Calculated properties

r2SCAN predicts that Y3AlS6 (Cmc21, No. 36) has a bulk elastic modulus of 70 GPa.